Ni at the Σ3 (111)[1-10] symmetric tilt grain boundary (coherent twin) in fcc Cu, 1.51 solute atoms per nm² by PBEsol (remark: the same calculation in r2SCAN missed its lab check; the solute's site lies off the boundary plane) => segregation energy at the most stable site, relative to the most stable site in bulk Cu (negative = bound) 0.01 eV